Calculated properties

Task: estimate the PET-OMat-S (machine-learned potential) result for monoclinic YScGa2N4 (P2/m).
Answer: shear modulus (Hill average) 55.91 GPa and Young's modulus (Hill average) 151.7 GPa

Task: estimate the HSE06@PBE result for orthorhombic ordered Ge0.25Si0.75 (Pmn21) ((001)-plane biaxial strain: -1.5%).
Answer: calculated smallest direct gap 1.249 eV